DFT results

formula & symmetry & case & method & remark & result \\
\hline
TiZrSe$_{4}$ & P2/m, no. 10 & two-dimensional structure, 1-layer-thick film & PBE+D3(BJ) & doubtful & work function φ 5.25 eV \\
AlBeB & F$\bar{4}$3m, no. 216 & - & DFT (PBEsol) & - & electronic DOS in a window of about ±0.2 eV centered on the Fermi energy 0.037 states/eV per atom \\
WMoP2Cl2 & P3m1 & neutral Mo-on-W antisite, under +2.25% of biaxial strain in the (0001) plane, 24-atom cell, from the pure elements & PBE+rVV10L & doubtful: it includes the strain energy of another functional's geometry & ΔE$_{f}$ -0.46 eV \\
CsReO$_{4}$ (cesium perrhenate) & Fddd, no. 70 & Mo$_{Re}$ center, site fraction 1/4 & DFT (PBEsol) & - & total spin moment m$_{s}$ of the cell 1.001 μ_B; largest local spin magnetic moment μ$_{spin}$ 0.202 μ_B \\